First-principles data

Within r²SCAN, Mg$_4$Ag$_{15}$In in P4/mmm is found to have a ρλ along the worst axis of 11.7 ×10⁻¹⁶ Ω m².
Within r²SCAN+rVV10, C$_3$HClS$_3$ in P2$_1$/c is found to have a ratio of bulk to shear moduli (K/G) of 2.30, a longitudinal elastic wave velocity (v$_l$) of 3.10 km/s, a shear sound velocity of 1.63 km/s, an average sound velocity of 1.82 km/s, a Θ$_D$ of 208 K and a minimum lattice thermal conductivity of 0.52 W m-1 K-1.
CoCrRuO$_6$ in P4$_2$nm was studied in r²SCAN+U, where its cell volume per atom equals 9.5 Å^3/atom.
Within r²SCAN, Ba3Au3Zn8 in C2/m is found to have an unscreened Drude plasma energy of 3.60 eV, a lowest unscreened intraband plasma energy over electric-field directions of 2.24 eV, a first (lowest) plasmon energy of 9.33 eV, a localized surface plasmon resonance quality factor −ε$_1$/ε$_2$ at 633 nm of 0.65, a solar absorptance of an opaque sample of 34 % and a luminous transmittance of a 10 nm thick film of 31 %.
TiTaMo$_6$ in P4/mmm was studied in r²SCAN, where its ħω_p equals 6.98 eV, its root-mean-square Fermi velocity equals 7.48 ×10⁵ m/s, its λ × ρ$_0$ equals 8.03 ×10⁻¹⁶ Ω m², its lowest free-carrier plasma energy equals 6.86 eV, its maximum plasma energy ħω_p equals 7.22 eV and its resistivity–mean free path product along the best axis equals 7.70 ×10⁻¹⁶ Ω m².
Ti$_3$PdAu in I4mm was studied in r²SCAN, where its principal component of the electric field gradient at the palladium site equals -9.82 ×10²¹ V/m², its asymmetry parameter of the electric field gradient at Pd equals 0.01, its absolute value of eQV_zz/h at the palladium nucleus equals 157 MHz and its highest Pd NQR frequency equals 47.0 MHz.
Within r²SCAN, Sc6PtAs2S3 in C2/m is found to have an elastic modulus c$_{11}$ of 191 GPa, an elastic modulus c$_{12}$ of 41.9 GPa, an elastic modulus c$_{13}$ of 48.8 GPa, an elastic modulus c$_{22}$ of 168 GPa, an elastic modulus c$_{23}$ of 77.4 GPa and an elastic modulus c$_{33}$ of 164 GPa.
NaPdUSe$_3$ in Cmcm was studied in r²SCAN, where its net magnetic moment μ equals 0.00 μB/atom.